Computed values

Calculations on a sheet of WSTe (two layers, turned 180°, S over Te) with DFT-LDA (remark: doubtful) yield a work function of 3.12 eV. With rev-vdW-DF2, we obtain for a two-dimensional structure of TaS2 (two layers, turned 180°, S over Ta) a work function of 6.15 eV. Calculations on a two-dimensional structure of NiTe (two layers, parallel, Te over a deeper Te) with HSE06+D3(BJ) yield a work function of 4.99 eV. Calculations on a sheet of GeSb2Se4 (two layers, parallel, Se over a deeper Se) with MS2 (remark: doubtful: the k-mesh, or the interpolation on it, may be too coarse) yield a work function of 5.60 eV. With rev-vdW-DF2, we obtain for a two-dimensional structure of SnAsSe3 (two layers, parallel, Se over Se) a work function of 5.39 eV. With DFT-LDA, we obtain for a sheet of FeCl2 a work function of 5.68 eV. Calculations on a sheet of TaSe2 (two layers, turned 180°, Se over Se) with r2SCAN+D3(BJ) yield a work function of 4.78 eV. Calculations on a two-dimensional structure of Ti2PSe2 with r2SCAN+D3(BJ) yield a work function of 5.43 eV. With HSE12s, we obtain for a two-dimensional structure of Mn2SSe2 (two layers, parallel, Se over S) a work function of 6.07 eV. With HSE06+D3(BJ), we obtain for a two-dimensional structure of Ni2AsSe2 a work function of 5.45 eV. With HSEsol, we obtain for a two-dimensional structure of CoSe (two layers, parallel, Se over Se) a work function of 4.68 eV. With TM, we obtain for a sheet of Ni2SnTe2 (two layers, turned 180°, Te over Te) a work function of 4.86 eV. With rev-vdW-DF2, we obtain for a two-dimensional structure of NbSeTe (two layers, parallel, Se over Nb) (remark: doubtful) a work function of 5.26 eV. Calculations on a two-dimensional structure of SnZnS2 (two layers, parallel, S over S) with DFT-LDA (remark: doubtful) yield a work function of 3.63 eV. Calculations on a sheet of SnHgSe2 (two layers, parallel, Se over a hollow) with DFT-LDA (remark: doubtful) yield a work function of 4.42 eV. With r2SCAN+D3(BJ), we obtain for a two-dimensional structure of TaNbCSe2 (two layers, parallel, Se over Nb) (remark: doubtful) a work function of 5.14 eV. Calculations on a two-dimensional structure of Ni3GeTe2 (two layers, parallel, Te over Te) with DFT-LDA yield a work function of 4.49 eV. With DFT-LDA, we obtain for a sheet of Mn2Ga2Se5 (two layers, parallel, Se over a deeper Se) a work function of 4.10 eV. Calculations on a sheet of Co2AsTe2 (two layers, turned 180°, Te over Te) with DFT-LDA yield a work function of 4.81 eV. With rev-vdW-DF2, we obtain for a two-dimensional structure of InSb2Te4 (two layers, parallel, Te over Te) a work function of 4.84 eV. Calculations on a two-dimensional structure of ordered Sn0.5Ge0.5Te (two layers, turned 180°, Sn over Ge) with rSCAN (remark: doubtful) yield a work function of 4.88 eV. With r2SCAN+D3(BJ), we obtain for a two-dimensional structure of InGaSSe2 (two layers, turned 180°, Se over Ga) (remark: doubtful: the k-mesh, or the interpolation on it, may be too coarse) a work function of 4.00 eV. With HSE06+D3(BJ), we obtain for a sheet of Ta2CSeTe (two layers, parallel, Te over Ta) (remark: doubtful) a work function of 5.03 eV. With r2SCAN+D3(BJ), we obtain for a two-dimensional structure of InSb2Se (two layers, parallel, Sb over Sb) (remark: doubtful) a work function of 5.31 eV. Calculations on a two-dimensional structure of HfBiTe (two layers, turned 180°, Te over Hf) with HSE06+D3(BJ) (remark: doubtful) yield a work function of 4.65 eV. Calculations on a two-dimensional structure of Ni3GaTe2 with HSE06+D3(BJ) yield a work function of 4.49 eV. Calculations on a two-dimensional structure of ErHCl (two layers, parallel, Cl over Cl) with r2SCAN+D3(BJ) (remark: doubtful) yield a work function of 4.02 eV. With DFT-LDA, we obtain for a two-dimensional structure of PbSnSe2 (two layers, turned 180°, Pb over a deeper Se) (remark: doubtful) a work function of 5.50 eV.